Q: What does DFT-HSE06 give for an interstitial Co atom in monoclinic hafnium(IV) oxide (P2_1/c, #14) (net spin moment: 1 μB for charge -2, 0 μB for charge -3) (remark: one charge is never the lowest (negative U); may be a broken-symmetry spin state; the host also self-traps holes; such energies were too low in their lab check)?
A: The vertical emission energy if radiative (hole capture at charge -3) is 4.58 eV.